Simulation summary

Crystal & Symmetry & System & Functional & Remark & Result \\
\hline
reaction Ru(C6H6)(chd)(g) + AlH3(N(CH3)3)(g) → RuAl(s) + C6H6(g) + 3/4 N(CH3)3(g) + 13/4 C2H4(g) + 1/4 HCN(g) & - & chd: 1,3-cyclohexadiene & r²SCAN+rVV10//rev-vdW-DF2 & this method missed its lab check, putting depositions too far uphill & electronic energy change of the reaction, ΔE -0.86 eV; thermodynamic driving force as ΔG of reaction at 200 °C, each gas at 1 bar -3.40 eV; thermodynamic driving force as ΔG of reaction at 300 °C, each gas at 1 bar -3.92 eV; thermodynamic driving force as ΔG of reaction at 400 °C, each gas at 1 bar -4.44 eV \\
zircon-type HfSiO4 & - & nearest-neighbor Si_Hf–F_O pair, charge 0, spin 1/2, about C1 symmetry, nucleus: O with 1 Si at 1.60 Å and 1 Hf at 2.15 Å, 2.45 Å from the atom with the most spin & DD-PBE0 on HSE06 geometries & - & ¹⁷O Fermi contact term -88.2 MHz; A_dip(¹⁷O) (A∥ = A_iso + 2A_dip) -7.86 MHz; ¹⁷O C_Q 2.61 MHz; atomic spin population (Voronoi partitioning) 0.064 electrons \\
the reaction SiICH3* → SiCH3* + I* on Si/Ti-terminated Ti5Si3(0001) & - & - & r²SCAN+rVV10//rev-vdW-DF2 & the same calculation in rev-vdW-DF2 missed its lab check; run without spin, with rev-vdW-DF2's change with spin added; the program warned about an electronic state; the saddle is mainly another motion than the bond's breaking & activation energy (E_a) relative to the adsorbed reactant state 0.75 eV \\
InGaZnO4 quenched into the amorphous state at 3 K ps⁻¹ & - & O atom (bonded to 1 In, 2 Ga and 1 Zn; 3.32 Å from the defect) at interstitial H (charge +1; as a hydroxyl; nearest metals Ga at 2.5 Å, In at 2.7 Å, Ga at 2.9 Å, In at 3.1 Å and Zn at 3.1 Å) & HSE06 on r²SCAN geometries & such values missed their lab check; a learned potential made the glass & ¹⁷O QCC (C_Q) -2.04 MHz \\
amorphous ternary oxide containing indium and zinc in a mole ratio of 1 to 5 & - & In atom (neighbours O at 2.03, 2.10, 2.12 and 2.20 Å; nearest metal Zn at 2.86 Å; 1.77 Å from the defect) with the most spin in its sphere at an O vacancy with one H 3.3 Å away (charge 0; as H on metal; the missing O was bonded to 4 Zn; the metals nearest to the vacant site are In at 1.8 Å, Zn at 2.0 Å, Zn at 2.1 Å, In at 2.5 Å and Zn at 3.4 Å) & r2SCAN & not checked against measurements; a learned potential made the glass; it may ionize in a larger cell; this method's Ga and In couplings were 30 to 70% too small in two measured radicals; the isotropic part lacks core polarization; this form is never the stable one in HSE06 & ¹¹⁵In isotropic hyperfine coupling constant 1024 MHz; ¹¹⁵In hyperfine coupling tensor principal component (smallest in magnitude) 958 MHz; ¹¹⁵In HFCC (intermediate-magnitude principal component) 959 MHz; principal value of A(¹¹⁵In) with the largest magnitude 1154 MHz \\
fluorite CaF2 & - & interstitial tantalum diffusion, path: the lowest for long-range travel, charge +2 & HSE06 & not checked against measurements & migration barrier E_m 2.94 eV; activation volume for migration (positive when the barrier increases with pressure) 14.8 Å³ \\
amorphous ternary oxide containing indium and gallium in a mole ratio of 1 to 1 & - & O atom (neighbours Ga at 1.83 Å (which has 4 O), Ga at 1.92 Å (4 O), Ga at 1.96 Å (3 O); 3.3 Å from the defect) at an O vacancy (charge 0; the missing O was bonded to 3 In and 1 Ga; nearest metals Ga at 1.6 Å, In at 2.1 Å, In at 2.6 Å, In at 2.6 Å and Ga at 3.6 Å), broadening of 1 eV, energy axis shifted so the ZnO peak matches experiment & r²SCAN with half a core hole & such values missed their lab check; a learned potential made the glass & photon energy at which the O K-edge absorption cross section first reaches 0.25 Mb 532.74 eV; O K-edge absorption centroid position in the 528–548 eV window 538.94 eV; X-ray energy at which the O K-edge absorption has its only peak 537.8 eV \\
SiO2/4H-SiC structure (polar faces) after nitridation & - & interstitial H (charge +1; 1.4 Å into the amorphous SiO2 from the interface at the Si face (0001) of 4H-SiC; nearest its centre are H at 0.0 Å, O at 1.0 Å and Si at 2.4 Å) in a stack & PBEsol on HSE06 geometries & atoms' shifts narrowly missed their lab check; one small model of the interface & defect-induced initial-state C 1s CLS of a single atom at 3.0 Å from the centre of the defect 0.62 eV; defect-induced initial-state N 1s CLS of a single atom at 3.1 Å from the centre of the defect 0.83 eV; defect-induced initial-state Si 2p CLS of a single atom at 3.2 Å from the centre of the defect 0.52 eV; defect-induced initial-state C 1s CLS of a single atom at 3.2 Å from the centre of the defect 0.69 eV; defect-induced Si 2p XPS binding energy shift in the initial-state approximation for the one atom of the lower-valued of 2 types located 3.3 Å from the center of the defect 0.54 eV; defect-induced initial-state Si 2p binding-energy shift for one atom 3.3 Å from the defect center (higher-valued of 2 site types at that distance) 0.61 eV \\
ZrB2 & No. 191 & one added atom of osmium, kick-out configuration on an B site & r2SCAN & - & local magnetic moment on Os 0 μ_B; V_rel 30.1 Å³; minimum Os-B distance 2.04 Å; minimum Os-Zr distance 2.64 Å \\
a CuInP2S6-type monolayer of CuGaP2Se6 in its polar form & - & the polar form is taken with its dipole pointing up, in an applied vertical field D/ε0, positive upward, atoms held fixed, steps are vacuum above minus below, without the applied field's own drop & r²SCAN+rVV10 & not checked against measurements & Δφ (D/ε_0 = -2 V/nm) -726.1 mV; Δφ (D/ε_0 = -1 V/nm) -182.6 mV; Δφ (D/ε_0 = -0.4 V/nm) 143.5 mV; Δφ (D/ε_0 = 0 V/nm) 360.9 mV; Δφ (D/ε_0 = 0.4 V/nm) 578.2 mV; Δφ (D/ε_0 = 1 V/nm) 904.3 mV \\
HfS2 in space group P-3m1 doped to 6.2×10²⁰ cm⁻³ with N on the S sublattice (2.08% of sites) & - & ordered uncharged dopants in a bulk layered crystal, r2SCAN+rVV10-optimized lattice of the undoped material, spin-orbit effects ignored & HSE06 on r²SCAN+rVV10 geometries & this method missed its lab check & m*_opt (holes) 0.833 m0; unscreened Drude plasma energy 1.01 eV \\
TaB2 & No. 191 & interstitial oxygen diffusion & PBEsol on rescaled r²SCAN geometries & not checked against measurements; the real crystal is probably full of vacancies, unlike this ideal one; a lower path may have been missed & migration barrier for 3D diffusion without ZPE correction 1.07 eV; ZPE-corrected 3D migration barrier (ZPE from r2SCAN) 1.03 eV \\
one cesium atom on free-standing monolayer 1H-MoTe2 with one molybdenum vacancy & - & - & r²SCAN+rVV10 & not checked against measurements; assumes that the spin changes freely & through-sheet diffusion barrier from where the atom lands 4.19 eV \\
vacuum-separated HfO2 (100) slab containing 6 cation planes and constructed from the non-centrosymmetric orthorhombic structure (space group Pca2_1) & - & polar axis along c, 1×2 supercell, clean surfaces, 2 Nd substituting for Hf in the outermost cation layer, 1 O vacancy, both per 51 Å² supercell & one-shot HSE06 on r²SCAN+rVV10 orbitals and geometries & the same calculation in r2SCAN+rVV10 missed its lab check; the doped film is only metastable; includes a lasting rearrangement of the host; the doped film is only metastable with the dopants in the middle; includes a rearrangement of a face with the dopants in the middle & Nd segregation energy relative to the central layer of the film, negative for favorable segregation -0.884 eV per Nd \\
surface reaction Al(CH3)2Cl(ads) → Al(CH3)2(ads) + Cl(ads) on Al/Co-terminated CoAl(110) initially covered with CH3 at 6.6 per nm² & - & lateral cell area: 0.91 nm² & harmonic transition-state theory on optB88-vdW//rev-vdW-DF2 & the same calculation in rev-vdW-DF2 missed its lab check on clean surfaces' barriers; the layer rearranges into a higher form than its reference, and a lower one may exist; an adsorbed state may be short-lived; the barrier may be too high, as the path starts above the reactants' lowest state; the saddle has no imaginary mode on a rigid slab & base-10 logarithm of the forward reaction rate constant in s⁻¹ at 200 °C 4.7; base-10 logarithm of the forward reaction rate constant in s⁻¹ at 300 °C 6.1; base-10 logarithm of the forward reaction rate constant in s⁻¹ at 400 °C 7.1; log10 of the reverse rate constant in s⁻¹ at 300 °C, per site at unit coverages 5.7 \\
rearranged form of amorphous Si3N4 with F and NH & - & one impact of a neutral 15 eV Ar atom, incident along the normal, aimed at a point 0.1 Å from the highest Si atom, on a line that passes 0.69 Å from F 0.6 Å above the top and 0.10 Å from Si 0.8 Å below the top, slab at 0 K & r²SCAN molecular dynamics & one trajectory, not a mean; a learned potential made the glass & maximum depth d_max of Ar below the topmost host atom (negative above it) -0.80 Å; projectile–F d_min over the whole run 1.74 Å; projectile–N d_min over the whole run 2.21 Å; projectile–Si d_min over the whole run 2.46 Å; highest recoil energy among the slab's silicon atoms 1.73 eV; highest recoil energy among the slab's nitrogen atoms 0.74 eV \\
gaseous Y(OMe) & - & name: methoxoyttrium & G0W0@ωB97X-D3(BJ)//ωB97X-D3(BJ) & not checked against measurements & binding energy of the occupied level numbered 7 from the HOMO, degenerate sets counted once 33.4 eV; binding energy of the occupied level numbered 8 from the HOMO, degenerate sets counted once 33.9 eV \\
hydroxyl-covered monoclinic HfO2(-111) with OH densities of 2.3 nm⁻² (terminal) and 2.3 nm⁻² (bridging) & - & surface O atom (bonded to Hf, and to Zn of the adsorbate; 0.1 Å above the adsorbate-free surface's top heavy atom) beside the adsorbed product of the step O-H* + O-ZnEt* → (O)2Zn* + C2H6 (earlier: ZnEt2 binds at O-H and loses Et as C2H6), adsorbate coverage of 0.76 per nm² & r²SCAN ΔSCF on r²SCAN+rVV10 geometries & its lab check passed, but had no case like this; the product may have lower forms & BE(O 1s) relative to E_vac of the surface prior to adsorption (single-line experimental calibration) 534.56 eV; binding energy offset of the oxygen 1s photoemission peak from the substrate's own peak -0.65 eV; initial-state term of ΔE_B(O 1s) relative to the substrate line -0.71 eV; relaxation contribution to the O 1s chemical shift with respect to the substrate peak 0.06 eV \\
borophosphosilicate glass with a 3:2:14 molar ratio of boron to phosphorus to silicon (model composition Si28B6P4O75) & - & reaction P-O + CH3OH → P-OCH3 + H-O of one molecule with one P-O bond, at one 1.56 Å bond between the attacked P (bonded to 4 O) and the leaving O (bonded to 1 P and 1 Si, bond angle 147°), selected for its low transition state & r²SCAN+rVV10 & this method missed its lab check on reaction energies; the glass is a bond-switching model & E(product) − E(empty glass) − E(free molecule) -0.68 eV \\
4H-SiC:Mn (P63mc, [Mn] = 3.0×10²¹ cm⁻³, 6.25% of Si sites) & - & periodically repeated neutral dopants, k site coordinated by 4 C, r2SCAN lattice constants of the pristine host, site symmetry 3m, no SOC & LAK on r²SCAN geometries & not checked against measurements; another form is close in energy, and other methods may prefer it & mean energy of the lowest minority-spin Mn d level in the conduction band above the valence band edge 3.36 eV; lower edge of the lowest minority-spin Mn d band in the conduction band relative to the VBM 2.79 eV; top of the lowest minority-spin Mn d level in the conduction band above the valence band edge 3.88 eV; occupancy of the lowest-energy minority-spin Mn d-like state in the CB 0.0 %; Mn weight of the lowest minority-spin Mn d level in the conduction band 78 % \\
t-ZrO2 (101) slab in vacuum (P42/nmc, 6 cation layers) & - & indexed on a 3.6 × 3.6 × 5.2 Å cell, with 2 H2O taken up on each face, doped with 1 La for Zr and 1 interstitial H per 45 Å² cell, dopants in the middle layers & PBEsol on r²SCAN+rVV10 geometries & not checked against measurements; sensitive to the arrangement of H & magnitude of the change in the vacuum-level step ΔE_vac due to doping 0.55 eV \\
amorphous ternary oxide containing gallium and zinc in a mole ratio of 2 to 1 & - & O atom (bonded to 3 Ga at 1.81 to 1.96 Å), non-defective cell, melt-quench realization 7 & r2SCAN & such values missed their lab check; a learned potential made the glass & ¹⁷O QCC (C_Q) 5.09 MHz; EFG asymmetry parameter η 0.68 \\
bare Mo(110) & - & surface Mo atom (bonded to 10 Mo, and to I of the adsorbate; level with the adsorbate-free surface's top heavy atom; one of 6 alike) beside intact adsorbed TiI4, coverage 0.89 per nm² & RPBE ΔSCF on r²SCAN+rVV10 geometries & its lab check passed, but had no case like this; partly dissociated, with a bond stretched by over 18%; at best metastable, as a reacted form is lower & E_B(Mo 3d5/2) (E_F = 0, calibrated to one experimental line) 227.65 eV; binding energy offset of the molybdenum 3d5/2 photoemission peak from the substrate's own peak -0.25 eV \\
ZnSe & - & V_Zn defect, net spin moment: 0 μB for charge 0, 1 μB for charge -1, metastable defect configuration for charge -1 & HISS & from an extrapolated curve; such values missed their lab check & reorganization energy in charge state 0, from the optimized geometry of charge state -1 1.41 eV \\
2L-CdCl2 (antiparallel, AbC AcB → AbC BaC sliding) & - & stacking listed bottom to top, anions in uppercase & LDA & not checked against measurements & Frenkel-Kontorova shear soliton energy 0.392 eV/nm; tensile domain wall energy (Frenkel-Kontorova model) 0.670 eV/nm; tensile domain wall width (Frenkel-Kontorova model) 4.93 nm \\
CuAl2 & No. 140 & freestanding (101) thin film (t = 1.12 nm), 18 atomic layers, Al termination top and bottom, bulk-truncated d_12(Al–Cu) = 0.34 Å, ordered Cl adatoms (4.3 nm⁻²) on the top face only, 300 K, I ∥ [1-1-1] & RPBE on rescaled r²SCAN geometries & not checked against measurements & G_ball/W (ΔE_F = -0.2 eV) 7.93 G₀/nm; G_ball/W (ΔE_F = -0.1 eV) 7.23 G₀/nm; G_ball/W (ΔE_F = +0.1 eV) 6.40 G₀/nm; G_ball/W (ΔE_F = +0.2 eV) 6.56 G₀/nm \\
reaction AlH(CH3)2* → AlH(CH3)* + CH3* on Al/Ni-terminated NiAl(110) precovered with 3.7 (Cp) per nm² & - & lateral cell area: 1.64 nm² & harmonic transition-state theory on RPBE//rev-vdW-DF2 & the layer rearranges into a higher form than its reference, and a lower one may exist; the barrier may be far too high, as the path may not begin at the reactant's lowest pose & base-10 logarithm of the forward reaction rate constant in s⁻¹ at 200 °C 1.2; base-10 logarithm of the forward reaction rate constant in s⁻¹ at 300 °C 3.1; base-10 logarithm of the forward reaction rate constant in s⁻¹ at 400 °C 4.4 \\
parallel MoSi2N4 bilayer sliding from AbBcBbA BcCaCcB to AbBcBbA CaAbAaC stacking & - & +4% equibiaxial strain, bottom-up stacking notation, uppercase anions & HSE06-D3(BJ) on r²SCAN+rVV10 geometries & not checked against measurements & change in the vacuum-to-vacuum electric potential difference, top minus bottom -389.8 mV; 2D switchable OOP polarization (half the absolute change in dipole moment per area) 1.726 pC/m \\
H/Si(100)-(2×1) with H-Si-Si-H dimers & - & etch step (*Si)2(*SiH)Si• + XeF2(g) → (*Si)2(*SiH)SiF + XeF(g) (the dangling bond taking F from XeF2), 1.18 nm² slab model & r²SCAN+rVV10 & this method missed its lab check on barriers; no saddle was found; other bonds change too; semilocal DFT tends to lower or remove radicals' barriers & overall E_a (max. rise from any state to a later one, incl. desorption) 3.04 eV \\
non-crystalline In2O3 & - & O atom (neighbours In at 2.11 Å (which has 6 O), In at 2.11 Å (6 O), In at 2.27 Å (6 O), In at 2.64 Å (6 O)), defect-free quenched configuration #5, spectral broadening 1 eV, measured ZnO peak used as the energy calibration standard & r²SCAN with half a core hole & not checked against measurements; a learned potential made the glass & O K-edge absorption cross section at the 1st of 3 peaks 1.37 Mb; σ_abs at O K-edge peak 2 of 3 0.67 Mb; σ_peak (O K-edge XAS, peak 3 of 3) 0.89 Mb \\
cubic diamond (C) & - & nearest-neighbor O_C–B_C pair, charge -2, spin 1/2, about C1 symmetry, nucleus: C with 4 C at 1.47 to 1.55 Å, 1.47 Å from the atom with the most spin, the higher in isotropic coupling's size of 2 such & r²SCAN on HSE06 geometries & in a test radical the isotropic part was over 25% off the all-electron value & isotropic ¹³C hyperfine coupling constant -27.2 MHz; axial component b of the carbon-13 hyperfine tensor (A∥ = a + 2b) 1.05 MHz \\
the aqueous cleavage of the Si-O bond of Si(OSiH3)(CH3)2-OSiH3 (a cluster model of a low-k organosilicate) by HF2⁻ with NH4⁺ & - & 3 further explicit waters, etchant at 1 mol/L, its parts already together, an alternative to the lowest path found, associative path & ωB97M-V/SMD//B3LYP-D4 & this method missed its lab check & ΔG‡(25 °C, largest rise from reactants or any earlier minimum) 81.1 kJ mol⁻¹ \\